Formula	Space group	System	Functional	Remark	Result
monoclinic Cu2B2S3Se	C2, #5	biaxial ε∥ = -2%, (001) plane	r²SCAN	-	largest Cu–ligand distance in the first coordination shell 2.364 angstrom; out-of-plane strain normal to (001) 1.582 %
triclinic SnPb2O4	P1, #1	-	DSH+SOC	-	computed VBM–CBM gap 3.29 eV
rhombohedral Mg3Au3Ge	R-3m, #166	-	PBEsol	-	cell volume per atom 19.1 Å³ per atom
triclinic BeAg2SnTe3Se	P1, #1	-	PBEsol	doubtful: the gap is so narrow that the bands may be inverted	directionally averaged hole effective mass (harmonic mean) 0.166 m_e
trigonal BaPtWO6	P312, #149	-	r²SCAN	-	directionally averaged hole effective mass (harmonic mean) 1.406 m_e
rhombohedral Hg4ZnSe2Te3	R3m, #160	-	HSE06	-	cell volume per atom 31.7 Å³ per atom
rhombohedral VTaC	R3m, #160	-	HSE06	without LO-TO splitting	highest optical phonon frequency at Γ 692 cm-1
rhombohedral SrBi2HfO6	R3, #146	-	r²SCAN	-	computed smallest direct gap 3.575 eV